Calculated properties

| Compound | System | Method | Remark | Result |
|---|---|---|---|---|
| methylated a-SiO₂ (SiOCH model) with 2.8 Si-CH₃ and 1.4 OH per nm² | reaction O-H* + SiMe2(C2H4CF3)(NMe2) → O-SiMe2(C2H4CF3)* + HNMe2 (SiMe2(C2H4CF3)(NMe2) = (dimethylamino)dimethyl(3,3,3-trifluoropropyl)silane), 1.45 nm² cell, gas at 10 Pa | transition-state theory on ωB97M-V//r²SCAN+rVV10 | r2SCAN+rVV10 missed its lab check on sticking probabilities; one patch of a glass that a learned potential made; the slab may have a lower form | log10 of net reaction events per site per second at 150 °C, disregarding competing reactions 0.5; log10 of net reaction events per site per second at 250 °C, disregarding competing reactions -0.2; log10 of net reaction events per site per second at 350 °C, disregarding competing reactions -0.8; log10 of net reaction events per site per second at 450 °C, disregarding competing reactions -1.1 |
| Ru(0001) (clean surface) | reaction SiH2(NEt2)2 → SiH(NEt2)2* + H* (SiH2(NEt2)2 = bis(diethylamino)silane) at a full inhibitor layer of (dimethylamino)trimethylsilane (bound by SiMe3(NMe2) → SiC5H14N* + ½ H2; 1.9 per nm²), 1.57 nm² cell, gas at 10 Pa | transition-state theory on r²SCAN+rVV10 | not checked against measurements; from a constrained structure, not a true saddle; the inhibitors move aside, over an unknown barrier; the rate leaves out the wait in a deeper state, so may be far too fast; the top may be a constrained point on the way into the layer; with estimated vibrations | log10 of net reaction events per site per second at 150 °C, disregarding competing reactions -5.2; log10 of net reaction events per site per second at 250 °C, disregarding competing reactions -4.8; log10 of net reaction events per site per second at 350 °C, disregarding competing reactions -4.4 |
| Mo(110) (clean surface) | reaction Hacac → C5H7O2* + H* (by C-H scission; Hacac = acetylacetone (enol)), 1.12 nm² cell, gas at 10 Pa | transition-state theory on optB88-vdW//r²SCAN+rVV10 | r2SCAN+rVV10 missed its lab check on sticking probabilities | log10 of net reaction events per site per second at 150 °C, disregarding competing reactions 4.4; log10 of net reaction events per site per second at 250 °C, disregarding competing reactions 4.4; log10 of net reaction events per site per second at 350 °C, disregarding competing reactions 4.3; log10 of net reaction events per site per second at 450 °C, disregarding competing reactions 4.3 |
| amorphous Al₂O₃ surface with an OH density of 7.2 nm⁻² | reaction O-H* + HfCl4 → O-HfCl3* + HCl at a full inhibitor layer of butylphosphonic acid (bound by BuPO3H2 + OH* → PC4H10O3* + H2O; 5.4 per nm²), 1.11 nm² cell, gas at 10 Pa | transition-state theory on HSE06-D3(BJ)//r²SCAN+rVV10 | not checked against measurements; from a constrained structure, not a true saddle; one patch of a glass that a learned potential made; the final products' energy is unknown; the reference layer relaxed to a lower form; the slab has a lower form; with estimated vibrations | log10 of net reaction events per site per second at 150 °C, disregarding competing reactions -72.8; log10 of net reaction events per site per second at 250 °C, disregarding competing reactions -58.9; log10 of net reaction events per site per second at 350 °C, disregarding competing reactions -49.4 |